First-principles data

| compound | space group | functional | excess enthalpy over a mechanical mixture of R3 Ga₇N₃As₄ and R3 Ga₇N₃Sb₄ [meV per atom] |
|---|---|---|---|
| Ga7N3SbAs3 | R3 | HSE06 | 15.48 |